{"formula": "NbTi₂Si₃C₆", "sg": "P3m1", "case": "neutral niobium-on-silicon antisite (site 1 of 3), 48-atom supercell, referenced to the pure elements", "xc": "r²SCAN+SOC", "ΔE_f [eV]": 0.61}
{"formula": "MgRh2Si", "sg": "Cmcm", "case": "(001) surface, 10.5 Å film", "xc": "r²SCAN+rVV10", "work function φ [eV]": 4.05}